Computed values

At the PBE0-D3(BJ) on r²SCAN+rVV10 geometries level, the reaction As-Se + NH3 → As-NH2 + H-Se of one molecule with one As-Se bond in As2Se3 glass (lowest found in a search over such bonds) (remark: barely checked against measurements; a learned potential made the glass; probably about 0.2 eV too low, to judge by coupled cluster on molecules) shows an E(TS) − E(free molecule) − E(empty glass) of 0.61 eV. At the RPBE on r²SCAN geometries level, Ge migration by the vacancy mechanism in NbSi2 (P6222) (on Si's site, paired with a vacancy of Si) (remark: not checked against measurements) shows an E_b(solute–vacancy), with E_b > 0 for attraction of 0.17 eV.